When non-polar orthorhombic (Pbcn) Hf0.5Zr0.5O2 with Ti on 6.25% of the cation sites (clamped to the polar phase's (001) plane at 0% biaxial strain, in its own lowest orientation, one quasi-random Hf15Zr15Ti2O64 cell) is calculated with r2SCAN+rVV10, the O effective coordination number is 2.9 and the mean bond distance of O to its bonded neighbours is 2.089 Å.
When Y-doped, O-deficient tetragonal Hf0.5Zr0.5O2 (P42/nmc) with Y on 6.25% of cation sites and compensating vacancies on 1.56% of O sites (relaxed lattice parameters and positions (zero stress), one Hf15Zr15Y2O63 SQS, no configurational averaging) is calculated with r2SCAN+rVV10, the O effective coordination number is 3.4 and the mean bond distance of O to its bonded neighbours is 2.159 Å.
When polar orthorhombic (Pca21) ZrO2 with Sr on 3.12% of the cation sites and W on 3.12% of the cation sites (stress-free, one quasi-random Zr30SrWO64 cell) is calculated with r2SCAN+rVV10, the O effective coordination number is 3.3 and the mean bond distance of O to its bonded neighbours is 2.135 Å.
We ran r2SCAN+rVV10 on the nonpolar orthorhombic Pbcn polymorph of Hf0.5Zr0.5O2 at an Ce cation fraction of 6.25% (epitaxially strained to the (111) plane of the polar phase at +3% biaxial strain, in its own lowest-energy orientation, single Hf15Zr15Ce2O64 SQS) and found that its O effective coordination number is 2.9 and its mean bond distance of O to its bonded neighbours is 2.107 Å.
When Hf0.5Zr0.5O2, tetragonal, S.G. P42/nmc, 3.12% of cation sites occupied by Si (relaxed lattice parameters and positions (zero stress), one Zr16Hf15SiO64 SQS, no configurational averaging) is calculated with r2SCAN+rVV10, the O effective coordination number is 3.2 and the mean bond distance of O to its bonded neighbours is 2.111 Å.
We ran r2SCAN+rVV10 on Hf0.5Zr0.5O2 (polar orthorhombic Pca2₁) doped with Lu on 6.25% of the cation sublattice and charge-balanced by vacancies on 1.56% of O sites ((001) film, +2% epitaxial strain, one Hf15Zr15Lu2O63 SQS supercell) and found that its O effective coordination number is 3.3 and its mean bond distance of O to its bonded neighbours is 2.151 Å.
When polar orthorhombic Hf0.5Zr0.5O2 with Ge substituting for 6.25% of the cations ((111) film, -1% epitaxial strain, one Hf15Zr15Ge2O64 SQS supercell) is calculated with r2SCAN+rVV10, the O effective coordination number is 3.2 and the mean bond distance of O to its bonded neighbours is 2.104 Å.
When oxygen-deficient antipolar Pbca ZrO2 with cation fractions of 6.25% Gd and 6.25% Sc compensated by vacancies at 3.12% of the oxygen positions (relaxed lattice parameters and positions (zero stress), one Zr28Gd2Sc2O62 SQS, no configurational averaging) is calculated with r2SCAN+rVV10, the O effective coordination number is 3.4 and the mean bond distance of O to its bonded neighbours is 2.148 Å.
When Sm-substituted m-phase Hf0.5Zr0.5O2 (P21/c) with a Sm cation fraction of 6.25% and a compensating O-vacancy fraction of 1.56% (relaxed lattice parameters and positions (zero stress), one Hf15Zr15Sm2O63 SQS, no configurational averaging) is calculated with r2SCAN+rVV10, the O effective coordination number is 3.4 and the mean bond distance of O to its bonded neighbours is 2.139 Å.
When Be-doped, O-deficient tetragonal Hf0.5Zr0.5O2 (P42/nmc) with Be on 6.25% of cation sites and compensating vacancies on 3.12% of O sites (relaxed lattice parameters and positions (zero stress), one Hf15Zr15Be2O62 SQS, no configurational averaging) is calculated with r2SCAN+rVV10, the O effective coordination number is 3.1 and the mean bond distance of O to its bonded neighbours is 2.085 Å.
When Hf0.5Zr0.5O2 (polar orthorhombic Pca2₁) doped with Gd on 12.5% of the cation sublattice and charge-balanced by vacancies on 3.12% of O sites (relaxed lattice parameters and positions (zero stress), one Hf14Zr14Gd4O62 SQS, no configurational averaging) is calculated with r2SCAN+rVV10, the O effective coordination number is 3.3 and the mean bond distance of O to its bonded neighbours is 2.146 Å.
When antipolar orthorhombic (Pbca) Hf0.25Zr0.75O2 with Ce on 3.12% of the cation sites (stress-free, one quasi-random Zr24Hf7CeO64 cell) is calculated with r2SCAN+rVV10, the O effective coordination number is 3.4 and the mean bond distance of O to its bonded neighbours is 2.148 Å.